[rev-vdW-DF2] one Sc atom filling a monovacancy 4.1 Å beneath the Cu(111) surface: height of Sc above the clean surface's top atoms = -4.06 Å, displacement of Sc from the lattice site = 0.08 Å, distance from Sc to the nearest Cu = 2.59 Å, Bader charge of Sc = 1.37 e, largest displacement of a host atom = 0.16 Å
[rev-vdW-DF2] Sc_Al defect 2.2 Å beneath the Al/Ir-terminated (110) surface of IrAl: height of Sc above the clean surface's top atoms = -2.18 Å, displacement of Sc from the lattice site = 0.07 Å, distance from Sc to the nearest Ir = 2.58 Å, distance from Sc to the nearest Al = 2.97 Å, Bader charge of Sc = 1.46 e, largest displacement of a host atom = 0.15 Å